When adsorbed atomic N on the (111) surface of Cu [Fm-3m] (unreconstructed, with the A step (close-packed, with a square microfacet), on the vicinal (557) surface with terraces 12.4 Å wide, one N per 7.6 Å of step, with N in the terrace's middle, in an hcp hollow, bonded to 3 Cu of the terrace) is calculated with PBEsol, the height relative to the unrelaxed terrace is 1.04 angstrom and the minimum N-Cu distance is 1.82 angstrom.